Calculations on CsAc₂CuSe₃S (space group Cmcm) (element: Cu) with PBEsol, harmonic yield a root-mean-square displacement of Cu along one axis at 298 K by PBEsol of 0.155 Å.